## monoclinic Al4(P2S6)3 [C2]
r2SCAN+rVV10 results
density: 2.53 g/cm3
E_compound − E_competing phases: -15 meV atom⁻¹
cohesive energy: 3.89 eV per atom

## rhombohedral Th2CBi2 [R-3m]
r2SCAN+rVV10 results
density: 10.61 g/cm3
E_compound − E_competing phases: 359 meV atom⁻¹
cohesive energy: 5.41 eV per atom
DOS(EF): 0.50 per eV per atom

## tetragonal Si5C4 [P-4m2]
r2SCAN results
density: 3.01 g/cm3
cohesive energy: 6.15 eV per atom

## cubic Sc3Pd4Sn [Im-3m]
r2SCAN results
density: 7.94 g/cm3
cohesive energy: 4.78 eV per atom
DOS(EF): 0.579 per eV per atom

## orthorhombic LaO(NO3) [Pcca]
r2SCAN results
density: 4.60 g/cm3
E_compound − E_competing phases: -57 meV atom⁻¹
cohesive energy: 5.18 eV per atom

## α-NaFeO2-type KBiSe2
r2SCAN+rVV10 results
density: 5.64 g/cm3
E_compound − E_competing phases: -66 meV atom⁻¹
cohesive energy: 3.14 eV per atom

## orthorhombic Cd6Zn(SH)S6Cl [Pmn2_1]
r2SCAN results
density: 4.33 g/cm3
E_compound − E_competing phases: 24 meV atom⁻¹
cohesive energy: 2.82 eV per atom

## tetragonal MgP2 [P4_12_12]
r2SCAN results
density: 2.07 g/cm3
E_compound − E_competing phases: 60 meV atom⁻¹
cohesive energy: 3.31 eV per atom

## MgMn3Mo4O16 [C2/m]
r2SCAN+U results
density: 4.14 g/cm3
E_compound − E_competing phases: 18 meV atom⁻¹

## Cs2BaCaH6 [Fm-3m]
r2SCAN results
density: 3.23 g/cm3
E_compound − E_competing phases: 44 meV atom⁻¹
cohesive energy: 2.41 eV per atom

## orthorhombic Ti3NbGaGe7 [Imm2]
r2SCAN results
density: 6.99 g/cm3
E_compound − E_competing phases: 35 meV atom⁻¹
cohesive energy: 4.60 eV per atom
DOS(EF): 0.25 per eV per atom

## Th4N5 [R3m], no spin
r2SCAN+D4 results
density: 10.65 g/cm3
DOS(EF): 0.337 per eV per atom

## hexagonal WTc3C2 [P6_3/mmc]
r2SCAN results
density: 12.02 g/cm3
E_compound − E_competing phases: 47 meV atom⁻¹
cohesive energy: 7.05 eV per atom
DOS(EF): 0.48 per eV per atom

## tetragonal Ti13Ta2NbN16 [P4/mmm]
r2SCAN results
density: 6.94 g/cm3
E_compound − E_competing phases: 53 meV atom⁻¹
cohesive energy: 6.78 eV per atom
DOS(EF): 0.42 per eV per atom

## orthorhombic MoSiO5 [Pnma]
r2SCAN+U+rVV10 results
density: 3.79 g/cm3
E_compound − E_competing phases: 66 meV atom⁻¹

## trigonal BaBiMn3AlO7 [P31c]
r2SCAN+U results
density: 5.68 g/cm3
E_compound − E_competing phases: 46 meV atom⁻¹

## monoclinic ThCN [C2/m]
r2SCAN results
density: 8.42 g/cm3
E_compound − E_competing phases: 30 meV atom⁻¹

## triclinic ZnSCl2 [P1]
r2SCAN results
density: 2.36 g/cm3
cohesive energy: 2.76 eV per atom

## CuPS [Pnma]
r2SCAN results
density: 4.05 g/cm3
E_compound − E_competing phases: 3 meV atom⁻¹
cohesive energy: 3.71 eV per atom
DOS(EF): 0.04 per eV per atom

## TlZnB5O10 [P21/c]
r2SCAN results
density: 5.05 g/cm3
E_compound − E_competing phases: 53 meV atom⁻¹
cohesive energy: 5.87 eV per atom

## monoclinic YSc3Hf5Ge8Se24 [Cm]
r2SCAN results
density: 5.58 g/cm3
E_compound − E_competing phases: 41 meV atom⁻¹
cohesive energy: 4.52 eV per atom

## rocksalt RbBr
r2SCAN+rVV10 results
density: 3.42 g/cm3
E_compound − E_competing phases: -312 meV atom⁻¹
cohesive energy: 3.14 eV per atom
experimental value: density = 3.35 g/cm³ (single crystal, 300 K), cohesive energy = 139.3 kcal/mol, or 3.02 eV per atom

## orthorhombic PbB4O7 [Pmn2_1]
r2SCAN results
density: 5.85 g/cm3
E_compound − E_competing phases: -50 meV atom⁻¹
cohesive energy: 6.38 eV per atom
experimental value: density = 5.85 g/cm³

## NaSnN [P4/nmm]
r2SCAN results
density: 4.38 g/cm3
cohesive energy: 2.75 eV per atom
DOS(EF): 0.211 per eV per atom

## triclinic Ba7O5(O2)2 [P-1]
r2SCAN results
density: 5.81 g/cm3
cohesive energy: 4.99 eV per atom

## monoclinic CsBa2La4Al3Ti2Ta2O22 [P2_1/c]
r2SCAN results
density: 6.55 g/cm3
E_compound − E_competing phases: 2 meV atom⁻¹
cohesive energy: 6.75 eV per atom

## monoclinic EuAg12Cd5Sn5SiTe12Se12 [C2]
r2SCAN+rVV10 results
density: 5.91 g/cm3
E_compound − E_competing phases: 79 meV atom⁻¹
cohesive energy: 3.08 eV per atom

## orthorhombic Mg2ZnTe3 [Imm2]
r2SCAN+rVV10 results
density: 4.35 g/cm3
E_compound − E_competing phases: 15 meV atom⁻¹
cohesive energy: 2.97 eV per atom

## orthorhombic NaLiTa4Te3 [Cmcm]
r2SCAN results
density: 8.99 g/cm3
E_compound − E_competing phases: 57 meV atom⁻¹
cohesive energy: 5.11 eV per atom
DOS(EF): 0.48 per eV per atom

## Ruddlesden-Popper Sr2HfO4 [I4/mmm]
r2SCAN results
density: 6.51 g/cm3
E_compound − E_competing phases: 25 meV atom⁻¹
cohesive energy: 6.48 eV per atom

## monoclinic Ba4Mn3Th(PO4)8 [C2/m]
r2SCAN+U results
density: 4.21 g/cm3
E_compound − E_competing phases: 47 meV atom⁻¹

## tetragonal ordered MgTe0.2Se0.8 [I4/mmm]
r2SCAN results
density: 4.32 g/cm3
E_compound − E_competing phases: 53 meV atom⁻¹
cohesive energy: 3.43 eV per atom